Simulation summary

## N2 adsorbed on Mo(110) precovered with 5.3 CN per nm², 1.12 nm² cell
rev-vdW-DF2 results
remark: this method missed its lab check on clean surfaces
adsorption energy E_ads (negative = bound): -0.74 eV
coverage-induced change in adsorption energy from the clean surface (positive if weaker): 0.87 eV

## amorphous In-Ga-Zn oxide (In:Ga:Zn = 10:1:1), H atom (of a hydroxyl; nearest O at 0.986 and 2.76 Å; its O has In at 2.15 Å (which has 5 O), In at 2.17 Å (6 O), In at 2.35 Å (5 O)) at interstitial H (charge -1; as a hydroxyl; nearest metals In at 2.4 Å, In at 2.5 Å, In at 2.6 Å, In at 2.7 Å and In at 2.9 Å)
HSE06 on r²SCAN geometries results
remark: such values missed their lab check, which had only other elements; a learned potential made the glass; the structure isn't a minimum in HSE06; it may ionize in a larger cell; metals trap two of the electrons, and in HSE06 such forms are almost never as stable as charge +1; includes a lasting rearrangement of the glass
²H quadrupole coupling constant C_Q: 0.238 MHz
EFG tensor asymmetry: 0.07

## vacuum-separated ZrO2 (001) slab containing 8 cation planes and constructed from the non-centrosymmetric orthorhombic structure (space group Pca2_1), polar axis [001], 2 H2O added to each side of the 27 Å² surface cell, positive and negative refer to the as-cut polarization
LDA on r²SCAN+rVV10 geometries results
remark: the same calculation in r2SCAN+rVV10 missed its lab check; the film left that phase as it relaxed, and what it became depends on the search; rough, as the bare film leaves this phase
E_ads per H2O on the clean slab (negative if exothermic): -2.032 eV

## gas-phase dissociative electron attachment e⁻ + iPrCp → C8H10⁻ (SMILES CC(C)C1=CC=C[C]1) + H, parent molecule: isopropylcyclopentadienyl radical
CCSD(T)//ωB97X-D3(BJ) results
remark: not checked against measurements
thermodynamic energy threshold E_thr at 0 K: 3.11 eV